Calculated properties

Crystal & System & Method & Remark & Al 2p3/2 XPS binding energy referred to the vacuum level of the surface before adsorption and calibrated to a single measured peak [eV] \\
\hline
bare α-Al2O3(0001) & surface Al atom (bonded to 3 O, and to N of the adsorbate; 0.3 Å above the adsorbate-free surface's top heavy atom) beside intact adsorbed NMe3, coverage 0.73 per nm² & HSE06 ΔSCF on r2SCAN+rVV10 geometries & its calibration, in a metal, may not carry over & 78.05 \\